Simulation summary

Task: estimate the r2SCAN result for ScAsO3 (No. 62).
Answer: magnetic moment per atom 0.00 μB per atom